Calculated properties

spinel Y₂CdS₄ [Fd3̄m, cubic] / r2SCAN+rVV10 / high-frequency edge of the phonon DOS 348 cm-1 / highest longitudinal-optic mode frequency at the Brillouin zone centre 345 cm-1 / average phonon frequency ⟨ω⟩ 190 cm-1 / Debye temperature from the mean phonon frequency 364 K / widest phononic band gap 10 cm-1 / phonon zero-point energy EZP 35.3 meV/atom
As7 Ga8 P1 [F4̄3m, cubic] / r²SCAN / high-frequency edge of the phonon DOS 349 cm-1 / highest longitudinal-optic mode frequency at the Brillouin zone centre 344 cm-1 / average phonon frequency ⟨ω⟩ 190 cm-1 / Debye temperature from the mean phonon frequency 364 K / widest phononic band gap 54 cm-1 / phonon zero-point energy EZP 35.3 meV/atom